The (110) surface of zinc-blende BP [F-43m] (7.9 Å film) was studied in hybrid DFT (HSE06), where its CBM depth below vacuum equals 4.9 eV.
A neutral silicon vacancy (V_Si) (site 6 of 7) in Ge5Si7 [Cm] (supercell of 36 atoms) was studied in DFT (PBE), where its calculated energy separation between the highest filled and lowest empty states equals 0.000 eV.
The (0 0 1) surface plane of HfSe2 [P21/c] (9.9 Å thin film) was studied in RPBE, where its valence band maximum below the vacuum level equals 5.2 eV.
A 2D sheet of S7SeSn4 [Cm] (layer number N = 1) was studied in PBE+D3(BJ), where its cleavage energy Ecl equals 0.3 J m-2.
Within HSE06@PBE, I3La [R-3] is found to have a calculated lowest direct bandgap of 4.886 eV.
Within DFT (r2SCAN), the (001) surface of FeSi-type OsSi [P213] (11.9 Å film) is found to have a vacuum work function of 4.9 eV.
Within DFT-LDA, the (1 0 0) surface plane of Al2As5Ga3 [Imm2] (4.1 Å thin film) is found to have a CBM depth below vacuum of 3.8 eV.
Within RPBE, a 2D sheet of STeW [C2/m] (2-layer stack) is found to have a calculated Eg of 1.0 eV.
Within DFT (PBEsol), Nb2TaCN2 [I4mm] is found to have a ΔHf of -1.0 eV atom⁻¹.
The (1 1 0) surface plane of AsIn2P [I-42d] (8.6 Å thin film) was studied in DFT (PBE), where its γ_surf equals 0.5 J m-2.
Within DFT (PBE), the (11-20) surface plane of LiRh [P-6m2] (5.3 Å thin film) (remark: doubtful) is found to have an average DOS within approximately ±0.2 eV of the Fermi level of 1.284 states/eV per atom.
Within PBEsol+D3(BJ), C2GeSi7Sn2 [Cm] is found to have an average DOS within approximately ±0.4 eV of the Fermi level of 0.183 states/eV per atom.
Within DFT-LDA, Co4HfMo2NbSi4 [Pm] is found to have a ΔE_mix vs. Pmn21 NbMoCo2Si2 and Pmn21 HfMoCo2Si2 of -0.843 meV atom⁻¹.
Br2Cl3Cs3IRb3 [Cmm2] was studied in DFT (PBE), where its calculated lowest direct bandgap equals 4.498 eV.
Within DFT (r2SCAN), the (0 0 1) surface plane of AsFe2 [P4/nmm] (17.3 Å thin film) (remark: doubtful) is found to have a vacuum work function of 4.2 eV.
A sheet of Sc3SbAs2Se3Te6 was studied in WC (remark: doubtful), where its valence band maximum below the vacuum level equals 5.8 eV.
Neutral selenium on the molybdenum site (Se_Mo) in MoSeTe3W [P3m1] (vs. pure elements, 24 atoms/cell) was studied in SevenNet-0 (machine-learned potential) (remark: doubtful: it includes the strain energy of another functional's geometry), where its defect formation energy equals 3.0 eV.
A sulfur substitutional on nitrogen (S_N) (site 4 of 4) in Mo5N8W3 [P-6m2] (S doping level: 4.17%) was studied in DFT-LDA, where its average DOS within approximately ±0.4 eV of the Fermi level equals 0.430 states/eV per atom.
Within DFT (r2SCAN), the (11-20) surface plane of AlAsGa2P2 [P3m1] (7.9 Å thin film) is found to have a mean nearest-neighbour distance of 2.348 Å, a separation of the film's two opposite outermost atomic planes of 6.542 Å and a shortest interatomic distance d_min of 2.315 Å.
Within PET-OMat-S (machine-learned potential), a neutral Hf vacancy (site 3 of 3) in Hf3Zr2C2N3 [Cm] (30-atom cell, from the pure elements) is found to have a defect formation energy of 4.2 eV.
Within PET-OMAD-S (machine-learned potential), a neutral Rh vacancy in Zr2MoRh3 [R-3m] (24-atom cell, from the pure elements) is found to have a defect formation energy of 2.7 eV.
Within DFT-LDA, the (0 1 0) surface plane of GaInSb2 [Cm] (8.6 Å thin film) (remark: doubtful: it includes the strain energy of another functional's geometry) is found to have a γ_surf of 0.6 J m-2.
The (11-20) surface plane of AlBN2 [P3m1] (4.3 Å thin film) was studied in DFT (PBEsol), where its CBM depth below vacuum equals 3.1 eV.
The (11-20) surface plane of CaMgSi [P-6m2] (9.1 Å thin film) was studied in DFT (PBEsol), where its vacuum work function equals 3.8 eV.
Within DFT (PBE), N8Sn3Ti3 [P-6] is found to have a cell length a of 8.640 Å and a lattice parameter c of 3.376 Å.
Within GFN1-xTB (tight binding), a neutral carbon vacancy (V_C) (site 2 of 5) in C5Si4Ta [R3m] (supercell of 40 atoms) is found to have an average DOS within approximately ±0.4 eV of the Fermi level of 0.210 states/eV per atom.
The (100) surface of Mg2ZnO3 [C2/m] (6.4 Å film) was studied in DFT (PBE), where its γ_surf equals 0.8 J m-2.
Within rev-vdW-DF2, the (010) surface of RuCuBC [Amm2] (5.3 Å film) is found to have an average DOS within approximately ±0.2 eV of the Fermi level of 0.762 states/eV per atom.
Within PET-MAD-S 1.6 (machine-learned potential), Al6HfNb [C2/m] is found to have a shear modulus (VRH average) of 98.04 GPa and a Hill-averaged Young's modulus of 229.4 GPa.
Within rVV10, the (1 1 0) surface plane of chalcopyrite CuGaSe2 (7.9 Å thin film) is found to have a CBM depth below vacuum of 4.2 eV. Measurements on CuGaSe2 (I-42d) find an electron affinity of 4 eV.
Within DFT (PBEsol), the (0 1 0) surface plane of AsPS4Sb4 [Cm] (7.9 Å thin film) is found to have a calculated Eg of 0.3 eV.
The (100) surface of LiAlBr4 [Cmmm] (8.4 Å film) was studied in DFT (PBEsol), where its mean nearest-neighbour distance equals 2.416 Å, its separation of the film's two opposite outermost atomic planes equals 6.623 Å and its shortest interatomic distance d_min equals 2.322 Å.